{"formula": "gas-phase oxidative addition Rh(EtCp)(CO) + HBr → RhH(EtCp)Br(CO)", "xc": "ωB97X-D3(BJ)", "298 K reaction entropy at 1 bar [J/(mol K)]": -160.0, "zero-point energy correction to the reaction enthalpy [kJ mol⁻¹]": 13.9}
{"formula": "gas-phase ligand exchange MoO2I2 + Al(N(CH3)2)3 → MoO2(N(CH3)2)I + Al(N(CH3)2)2I", "xc": "ωB97X-D3(BJ)", "298 K reaction entropy at 1 bar [J/(mol K)]": 19.7, "zero-point energy correction to the reaction enthalpy [kJ mol⁻¹]": 1.5}
{"formula": "the gas-phase protolysis WH2(O)F2 + H2 → WH3(O)F + HF", "xc": "ωB97X-D3(BJ)", "298 K reaction entropy at 1 bar [J/(mol K)]": 22.3, "zero-point energy correction to the reaction enthalpy [kJ mol⁻¹]": 11.7}
{"formula": "reaction of Zr(NH2)2Cl2 with NH3 to form Zr(NH2)3Cl and HCl in the gas phase", "xc": "ωB97X-D3(BJ)", "298 K reaction entropy at 1 bar [J/(mol K)]": -7.8, "zero-point energy correction to the reaction enthalpy [kJ mol⁻¹]": -10.3}
{"formula": "the gas-phase oxidative addition CuI + CH3CH2I → Cu(C2H5)I2", "xc": "ωB97X-D3(BJ)", "remark": "a species has a lower, rearranged form; the path may end in a higher isomer of the product; a species is a high-lying triplet, not what would really form", "298 K reaction entropy at 1 bar [J/(mol K)]": -104.7, "zero-point energy correction to the reaction enthalpy [kJ mol⁻¹]": -8.6}
{"formula": "reaction of Ta(CH3)2Cl3 with HCl to form Ta(CH3)Cl4 and CH4 in the gas phase", "xc": "ωB97X-D3(BJ)", "298 K reaction entropy at 1 bar [J/(mol K)]": -7.8, "zero-point energy correction to the reaction enthalpy [kJ mol⁻¹]": 9.7}
{"formula": "gas-phase reaction of Ir(acac)(CO)2 with SiH2Cl2 to give IrCl(CO)2 and SiH2ClOC(CH3)(CHC(CH3)(O)) by ligand exchange", "case": "acac: acetylacetonate", "xc": "ωB97X-D3(BJ)", "298 K reaction entropy at 1 bar [J/(mol K)]": 31.8}
{"formula": "the gas-phase ligand exchange WH2Br3 + BH3 → WH3Br2 + BH2Br", "xc": "ωB97X-D3(BJ)", "298 K reaction entropy at 1 bar [J/(mol K)]": 11.3, "zero-point energy correction to the reaction enthalpy [kJ mol⁻¹]": 2.2}
{"formula": "gas-phase oxidative addition of HBr to Mo(CO)5 to form MoHBr(CO)5", "xc": "ωB97X-D3(BJ)", "remark": "the path may end in a higher isomer of the product", "298 K reaction entropy at 1 bar [J/(mol K)]": -135.6, "zero-point energy correction to the reaction enthalpy [kJ mol⁻¹]": 5.7}
{"formula": "gas-phase ligand exchange between MoO2Cl2 and BBr3 to form MoO2BrCl and BBr2Cl", "xc": "ωB97X-D3(BJ)", "298 K reaction entropy at 1 bar [J/(mol K)]": 14.4, "zero-point energy correction to the reaction enthalpy [kJ mol⁻¹]": 0.4}
{"formula": "gas-phase reaction TiEt(OMe)3 → Ti(OMe)3 + Et", "xc": "PBE0-D3(BJ)", "entropy of reaction, ΔS_rxn (T = 298 K, P = 1 bar) [J/(mol K)]": 192}
{"formula": "the gas-phase protolysis SiH2(OCH3)2 + H2 → SiH3OCH3 + CH3OH", "xc": "ωB97X-D3(BJ)", "298 K reaction entropy at 1 bar [J/(mol K)]": 44.9, "zero-point energy correction to the reaction enthalpy [kJ mol⁻¹]": 15.5}
{"formula": "Al(CH3)3 + (CH3)2NNH2 → Al(CH3N(CH3)NH)(CH3)2 + CH4 (protonolysis, gas phase)", "xc": "ωB97X-D3(BJ)", "298 K reaction entropy at 1 bar [J/(mol K)]": -38.5, "zero-point energy correction to the reaction enthalpy [kJ mol⁻¹]": -0.9}
{"formula": "gas-phase oxidative addition of SiH4 to CoH(PF3)3 to form CoH2(SiH3)(PF3)3", "xc": "ωB97X-D3(BJ)", "298 K reaction entropy at 1 bar [J/(mol K)]": -155.0, "zero-point energy correction to the reaction enthalpy [kJ mol⁻¹]": 10.1}
{"formula": "gas-phase abstraction NbH3Cp2 + CH3 → NbH2Cp2 + CH4", "xc": "ωB97X-D3(BJ)", "298 K reaction entropy at 1 bar [J/(mol K)]": 0.0, "zero-point energy correction to the reaction enthalpy [kJ mol⁻¹]": 13.8}
{"formula": "gas-phase ligand exchange between RuOF4 and AlI3 to form RuOF3I and AlFI2", "xc": "ωB97X-D3(BJ)", "298 K reaction entropy at 1 bar [J/(mol K)]": 24.5, "zero-point energy correction to the reaction enthalpy [kJ mol⁻¹]": -0.9}
{"formula": "gas-phase protolysis Ru(CH2CHCH2)2(cod) + HCl → Ru(CH2CHCH2)(cod)Cl + CH3CHCH2", "case": "cod: 1,5-cyclooctadiene", "xc": "ωB97X-D3(BJ)", "298 K reaction entropy at 1 bar [J/(mol K)]": 72.2, "zero-point energy correction to the reaction enthalpy [kJ mol⁻¹]": 3.4}
{"formula": "the gas-phase ligand exchange Ta(CH3)2Br3 + Al(CH3)3 → Ta(CH3)3Br2 + Al(CH3)2Br", "xc": "ωB97X-D3(BJ)", "298 K reaction entropy at 1 bar [J/(mol K)]": 1.8, "zero-point energy correction to the reaction enthalpy [kJ mol⁻¹]": 0.6}
{"formula": "the gas-phase ligand exchange HfH3I + SiH4 → HfH4 + SiH3I", "xc": "ωB97X-D3(BJ)", "298 K reaction entropy at 1 bar [J/(mol K)]": -1.1, "zero-point energy correction to the reaction enthalpy [kJ mol⁻¹]": -3.4}
{"formula": "the gas-phase ligand exchange MoH(O)2Br + SiH4 → MoH2(O)2 + SiH3Br", "xc": "ωB97X-D3(BJ)", "298 K reaction entropy at 1 bar [J/(mol K)]": 6.5, "zero-point energy correction to the reaction enthalpy [kJ mol⁻¹]": 0.9}